First-principles data

1. Ca3Zn2As4 in C2/m: PET-OMat-S (machine-learned potential) V/N 22.7 Å³ per atom
2. YBi3Mo4N12 in C2: B3PW91 computed band gap 2.18 eV
3. YHf4Fe5 in P4/mmm: r2SCAN meta-GGA volumetric mass density 11.44 g/cc, avg. NN distance rNN 2.689 angstrom, lattice parameter along the a axis 3.144 angstrom, unit-cell parameter c 15.89 angstrom, avg. 1NN shell distance (Fe site) 2.847 angstrom
4. Sc2Ir3Sn2 in R3m: r2SCAN meta-GGA DOS near EF (about ±0.2 eV) 0.339 states/eV per atom
5. La6In2N in Fm-3m: DFT (PBEsol) DOS near EF (about ±0.2 eV) 0.960 states/eV per atom
6. CaIn2SiO6 in Cc, at 4 GPa: r2SCAN meta-GGA electron band mass 0.37 m₀
7. LaY5As6 in C2/m, +2% biaxial strain in the (010) plane: r2SCAN meta-GGA V/N 26.3 Å³ per atom
8. FePd2Au in P4/mmm, spins up-up-down: DFT-LDA computed band gap 0.00 eV
9. Ca2ZrSnS6 in P2_1/c, -0.8% biaxial strain in the (001) plane: PET-OMat-S (machine-learned potential) V/N 22.4 Å³ per atom
10. Hf3PtS4Te4 in R3m, on the lattice of Re3PtS4Te4: HSE06 hybrid DFT computed band gap 0.00 eV
11. Sc4CoAg2Ga in R-3m: DFT (PBEsol) computed band gap 0.00 eV
12. Al2SeSCl2 in Pm: MN12-SX (remark: doubtful) electron band mass 0.40 m₀
13. MgVBr6 in R-3, -1.5% biaxial strain in the (0001) plane: r2SCAN meta-GGA lattice parameter along the a axis 6.369 angstrom, unit-cell parameter c 17.66 angstrom, volumetric mass density 4.453 g/cc, avg. NN distance rNN 2.510 angstrom, shortest Mg–neighbor distance in the first coordination shell 2.666 angstrom, distance from magnesium to the furthest atom in its first coordination sphere 2.666 angstrom
14. CuCd2GaTe4 in Pmn2_1: DFT (PBEsol) electron band mass 0.04 m₀
15. CuScOTe in P4/nmm: DFT-LDA (remark: doubtful: it includes the strain energy of another functional's geometry) ΔHf -1.84 eV/atom
16. NbW5Mo2 in P4/mmm: HISS (remark: doubtful: it includes the strain energy of another functional's geometry) energy difference ΔE with respect to the I4/mmm ordered configuration 0.461 meV per atom